the reaction MoOCl4* + SiI3* → MoOCl3* + SiClI3* on Mo/Si-terminated tetragonal MoSi2(110); rev-vdW-DF2 (remark: close to its periodic image, so may depend on the cell's size); Mo-Cl distance in the transition state (breaking bond): 2.79 Å; Cl-Si distance in the transition state (forming bond): 2.77 Å; magnitude of the transition state's imaginary frequency (rigid slab): 31 cm-1; net Bader charge on the adsorbate in the transition state: -2.39 e; zero-point correction to the forward barrier: 0.01 eV